monoclinic Ag2CdSiS2Se2 in #5, -0.8% (001) biaxial strain
functional: PBEsol
volume: 23 Å³/atom

BaTiS3 in P3m1
functional: PBEsol
hole mass (harmonic mean over directions): 0.956 m_e
shear modulus (Hill average): 23.72 GPa
Young's modulus (Hill average): 63.64 GPa
elastic constant C11: 97.62 GPa
elastic constant C12: 63.82 GPa

Rh8Au in I4/mmm
functional: r2SCAN-L
calculated band gap: 0.0 eV

monoclinic SnMnS3 (tin manganese sulfide) in #11, in the CoMnS3 lattice
functional: PBEsol+DMFT
calculated band gap: 0.0 eV

trigonal LaAl2Si2 (lanthanum aluminum silicide) in #164
functional: optB88-vdW
volume: 22 Å³/atom

K4NiPdS4 in C2/m, -2.4% biaxial strain in the (001) plane
functional: MACE-MPA-0+D3(BJ) (machine-learned potential)
energy relative to the unstrained cell: 4.748 meV/atom
mean in-plane stress, positive in tension: -1.425 GPa

orthorhombic La4PtSe3 (lanthanum platinum selenide) in #65, uniaxial strain ∥ [010]: +1%
functional: r2SCAN
density of states within about 0.2 eV of the Fermi level: 0.652 states/eV per atom
energy relative to the unstrained cell: 0.885 meV/atom
uniaxial stress, positive in tension: 1.017 GPa

hexagonal MgAl2B6 (magnesium aluminum boride) in #191
functional: LDA
density of states within about 0.2 eV of the Fermi level: 0.090 states/eV per atom

trigonal Zr2Ni12Si7 (zirconium nickel silicide) in #147
functional: HSEsol
density of states within about 0.4 eV of the Fermi level: 0.360 states/eV per atom

tetragonal ordered PtS0.5Se0.5 in #115
functional: HSE12s
calculated band gap: 1.5 eV

trigonal Sr-Ag-Hg-Bi compound Sr2AgHgBi2 in #156, +1.5% (0001) biaxial strain
functional: HSE06
calculated band gap: 0.0 eV

B7As3Sb4 in R3, -3.6% biaxial strain in the (0001) plane, other dimensions held
functional: GLLB-SC
mean electron mass: 0.34 m_e